First-principles data

SOGGA gives the neutral hydrogen interstitial in Y<sub>2</sub>ZnAl (P4/mmm) (32-atom supercell) a DOS near E<sub>F</sub> (about ±0.4 eV) of 0.608 states/eV per atom.

r²SCAN gives Ti<sub>3</sub>InS<sub>6</sub> (R-3) a DOS near E<sub>F</sub> (about ±0.4 eV) of 0.395 states/eV per atom.

HSE06 gives LuPd2Si2 (I4/mmm) a DOS near E<sub>F</sub> (about ±0.4 eV) of 0.385 states/eV per atom.

MVS gives a lithium substitutional on zinc in Sc<sub>2</sub>ZnAl<sub>3</sub> (Pmm2) (with 12.5% lithium) a DOS near E<sub>F</sub> (about ±0.4 eV) of 0.435 states/eV per atom.